{"formula": "CsKH6SnO6", "sg": "R3", "xc": "DFT-PBE", "enthalpy of formation [eV per atom]": -1.33}
{"formula": "In2GaAsSb2", "sg": "Cm", "xc": "DFT-PBEsol", "atomic volume [Å^3/atom]": 30.3}